Calculated properties

CoPt2Ni3, (100) slab, thickness t ≈ 13 Å (ordered-cell indices), Pd substitution at the outermost Pt sites / DFT (PBE) / mean NN distance: 2.519 Å / vertical distance between the top and bottom atoms: 10.66 Å / substituent–host nearest-neighbor distance in the film: 2.596 Å
ordered Hg0.5Zn0.5S (R3m) / hybrid DFT (HSE06) / calculated largest energy gap near the Fermi level: 1.287 eV / calculated energy of the lowest unoccupied state relative to the highest occupied state: 1.287 eV
NiAs-type iron telluride, (11-20) surface plane, film 8.0 angstroms in thickness / rVV10 / magnetic moment per atom: 0.80 μ_B/atom
ordered GaTe0.25Se0.125S0.625 (P3m1) / PET-OMat-S+D3(BJ) (machine-learned potential) (remark: doubtful: the cell and its end members may not have kept one structure) / mixing energy relative to Ga4TeSe3 and Ga4TeS3 in the P3m1 structure: 3.382 meV per atom